Computed values

HSE06 + spin-orbit coupling gives electrons in InGaO3 (R-3) a maximum power factor divided by relaxation time at 300 K of 2.0 ×10¹⁰ W/(m K² s), a maximum power factor divided by relaxation time at 600 K of 5.5 ×10¹⁰ W/(m K² s) and a maximum power factor divided by relaxation time at 900 K of 9.9 ×10¹⁰ W/(m K² s).